formula  theory  remark  energy of the segregated solute minus that at its most stable site in bulk Mo [eV]
diffusion of tungsten along the Σ3 (111)[1-10] symmetrical tilt grain boundary in body-centered cubic molybdenum  RPBE  the same calculation in r2SCAN missed its lab check  0.00